First-principles data

1. fluorinated (001) surface of monoclinic HfO$_2$ with a bridging F coverage of 7.6 nm⁻², surface Hf atom (bonded to 4 O and 2 F, and to O of the adsorbate; 0.9 Å below the adsorbate-free surface's top heavy atom) beside intact adsorbed hexafluoroacetylacetone (enol), adsorption density 0.95 nm⁻²: r2SCAN ΔSCF on r2SCAN+rVV10 geometries (remark: its lab check passed, but had no case like this; one of several forms of this termination; the surface is metastable, as it has a lower form; its calibration, in a metal, may not carry over; at best metastable, as a reacted form is lower; less sure for a transition metal in a compound) binding energy E$_b$ of the hafnium 4f7/2 level with respect to the vacuum level of the surface without adsorbates (calibrated to one measured line) 22.48 eV